Simulation summary

## Al₂PBr (space group R3̄m, No. 166), under 0.5 GPa pressure
PET-OMat-S (machine-learned potential) results
volume: 20.7 Å3/atom

## ordered Cd₀.₅Zn₀.₅S (space group R3m, No. 160)
DFT (LDA) results
volume: 21.4 Å3/atom